We ran r2SCAN meta-GGA on monoclinic MoPt$_{2}$S$_{4}$Te$_{2}$ (No. 12) and found that its highest spin moment of any atom is 1.641 μ_B.